{"compound": "Hg2SSe", "space_group": "P3m1", "system": "(11-20) surface, 6.4 Å film", "method": "DFT (PBEsol)", "electron affinity [eV]": 4.57}
{"compound": "rhombohedral O1 S1 Sr2(11-20) slab", "space_group": "R-3m", "system": "slab thickness = 7.9 Å", "method": "DFT-LDA", "electron affinity [eV]": 1.36}
{"compound": "rock-salt ZnO(110) slab", "system": "slab thickness = 9.1 Å", "experimental value": "ZnO (P63mc): electron affinity 4.2 eV (approximate value)", "method": "hybrid DFT (HSE06)", "electron affinity [eV]": 4.57}
{"compound": "wurtzite GaP", "space_group": "P63mc", "system": "(11-20) surface, 9.7 Å film", "experimental value": "GaP (zincblende, F-43m): electron affinity 3.8 eV (298 K)", "method": "HSE06@PBE", "electron affinity [eV]": 3.64}